Computed values

SrCu2AsSb (space group P4/nmm), (100) surface, 8.8 Å film by OFR2 (remark: doubtful) -> average DOS within approximately ±0.2 eV of the Fermi level 0.497 states/eV per atom